According to rSCAN, Cs3RbGe2Cl6Br2 (Amm2) (remark: doubtful: it includes the strain energy of another functional's geometry) has an energy of mixing from Cs2GeCl3Br and Rb2GeCl3Br in the I4mm structure of -0.551 meV/atom.